Calculated properties

DFT-PBEsol gives C atoms dispersed at random in the lattice interstices of NiSi (nickel monosilicide) (Pnma) (3.1 for every 100 sites of the host lattice, starting from the site picked by a density functional theory search) (remark: the interstitials may not be on their most stable site) a typical distance from C to the nearest C of 3.97 Å, a typical distance from C to the nearest Ni of 1.92 Å, a typical distance from C to the nearest Si of 1.83 Å, a typical distance from Ni to the nearest Ni of 2.61 Å, a typical distance from Ni to the nearest Si of 2.27 Å and a typical distance from Si to the nearest Si of 2.64 Å.